Simulation summary

Ni9NbGe2 (space group P4/mmm, #123); r2SCAN; bulk modulus B0: 218 GPa